Computed values

Mg7Pd [P21/m] | DFT (r2SCAN) | magnetic moment per atom 0.00 μ_B/atom
cubic Rb3TaS4 [I-43m] | r2SCAN+rVV10 | magnetic moment per atom 0.00 μ_B/atom